Zr$_{2}$WSiGe [P2/m], 4 + 4 superlattice | r²SCAN | average distance d$_{avg}$ from Si to the 9 nearest atoms: 2.695 angstrom | average distance d$_{avg}$ from Ge to the 9 nearest atoms: 2.727 angstrom